Simulation summary

With HSE, we obtain for Pb₃CdS₃Se in Pmmm (remark: doubtful) a hole eff. mass (directional harmonic avg.) of 0.111 m₀.

With r²SCAN, we obtain for Be3CdSe2Te2 in Fmm2 a hole eff. mass (directional harmonic avg.) of 0.308 m₀, a maximum zone-centre vibrational frequency of the computational cell of 504.9 cm-1 and an alloy formation enthalpy from the P4̄m2 parent compounds Be₂SeTe and Cd₂SeTe of 44.99 meV per atom.